Computed values

Formula, Symmetry, System, Method, Result
FeBi₂Te₅, "P2/m, No. 10", -, r2SCAN+rVV10, magnetic moment per atom 0.01 μ_B/atom
ordered Ga₀.₇₅Al₁.₂₅O₃, "P-1, No. 2", -, r2SCANh, theoretical direct band gap 6.39 eV; decomposition energy (negative if stable) 18 meV/atom
TiMgLaN₃, "C2/c, No. 15", -, "PET-MAD, harmonic, on a structure that the potential relaxed and DFT didn't", "lowest zone-center optical phonon frequency (MLIP, imaginary shown as negative) -58 1/cm; ML-potential frequency of the top Gamma-point phonon excluding the LO shift 688 1/cm; lowest phonon frequency at cell-doubling wavevectors from a machine-learning potential (negative if imaginary) -39 1/cm; imaginary soft-mode frequency from an ML potential (most negative value, 0 if none) -58 1/cm; MLIP maximum phonon frequency 736 1/cm"
Al₃Mn₄Si₅, "P4mm, No. 99", -, DFT (r2SCAN), shear modulus G 72 GPa; elastic modulus (E) 178 GPa
Co5Ge, Cmmm, -, DFT (r2SCAN), magnetic moment per atom 1.42 μ_B/atom
Co₂WNb, "P4/nmm, No. 129", -, DFT (r2SCAN), mean atomic volume 14.1 Å³ per atom
GaMn₃Cs₃AsF₉, "P2, No. 3", -, DFT (r2SCAN), crystallographic density D_x 5.05 g/cm3; decomposition energy (negative if stable) 95 meV/atom; crystal binding energy relative to isolated atoms 4.08 eV atom⁻¹
RuScNi₂Ba₄O₁₂, "R3m, No. 160", (11-20)-oriented surface, r2SCAN+U, ionization energy 5.39 eV
Nb₂TiO₆, "P321, No. 150", -, "r2SCAN+DMFT at 600 K, paramagnetic", "largest unscreened (instantaneous) local moment along one axis within DMFT 1.44 μB; DMFT long-time local moment along one axis in the paramagnetic state, maximum over sites 0.70 μB; paramagnetic DMFT band gap 0.0 eV"
Fe₃LaSrO₇, "P2₁, No. 4", -, r2SCAN+U, largest local moment 3.71 μB; J_s 0.00 T; energetic preference for ferromagnetism over the lowest-lying alternative ordering -165 meV per magnetic atom
MgBaTe₃, "P2₁/c, No. 14", -, DFT (r2SCAN), mean atomic volume 38.3 Å³ per atom
CaAl2Te4, P4/nbm, -, r2SCAN+rVV10, shear modulus G 17 GPa; elastic modulus (E) 43 GPa